First-principles data

ordered Ga0.5Al0.5As [Pmc2_1]; DFT-PBEsol; hole mass (harmonic mean over directions): 0.185 m_e
TiSiC2 [R3m]; WC (remark: doubtful: it includes the strain energy of another functional's geometry); formation energy: -0.11 eV per atom
L12 NiFe3; DFT (r2SCAN) (remark: doubtful); mean Fermi velocity: 3.086 10⁵ m/s
Cd6Se5Te [R3], +3% axial strain in the [0001] direction; DFT-PBEsol; hole mass (harmonic mean over directions): 0.136 m_e; energy relative to the unstrained cell: 4.640 meV/atom; uniaxial stress, positive in tension: 1.824 GPa